Simulation summary

Cs2 O3 Po1 [P321, trigonal] by r2SCAN+rVV10 → calculated band gap E_g 3.57 eV